Simulation summary

We ran r²SCAN+rVV10 on non-crystalline indium-arsenic-selenium (12 at.% In, 28 at.% As and 60 at.% Se) (remark: a learned potential made the glass) and found that its density ρ is 4.80 g/cc.

We ran DFT (r2SCAN) on non-crystalline ZTO (Zn:Sn = 80:20) (remark: a learned potential made the glass) and found that its ε(0) is 13.803.